Simulation summary

| compound | system | method | remark | result |
|---|---|---|---|---|
| amorphous SiO2 on amorphous InGaZnO4 (model 2) | O atom (bonded to 2 Si at 1.62 to 1.64 Å and 1 In at 2.48 Å; 5.0 Å from the defect's centre; 0.5 Å into the amorphous SiO2 from the interface) at an O vacancy (charge 0; 2.9 Å into the amorphous SiO2 from the interface) in a stack | PBEsol ΔSCF on HSE06 geometries | atoms' shifts narrowly missed their lab check; one small model of the interface; includes a wider rearrangement of the stack; atoms move off their sites; the carrier is trapped on other atoms nearby; includes this model's interface dipole | final-state (screening) part of the O 1s shift (relative to the mean line inside the amorphous InGaZnO4 without the defect) 1.40 eV |
| hydroxylated wz-ZnO(0001) (5.6 μ-OH nm⁻²) | surface O atom (bonded to H and Zn, and to Sn of the adsorbate; 0.7 Å above the adsorbate-free surface's top heavy atom) beside the adsorbed product of the step O-Sn(OMe)3* + H2O → O-Sn(OH)(OMe)2* + MeOH (earlier: Sn(OMe)4 monomer binds at O-H and loses OMe as MeOH), adsorption density 0.92 nm⁻² | r2SCAN ΔSCF on r2SCAN+rVV10 geometries | its lab check passed, but had no case like this; the slab has an unscreened polarization field; the product may have lower forms | final-state (screening) part of the O 1s shift (relative to the substrate's own line) 1.11 eV |